r2SCAN+rVV10 run on Mg5ZnCl12 (space group C2/m) finished: mean atomic volume = 21.9 A^3/atom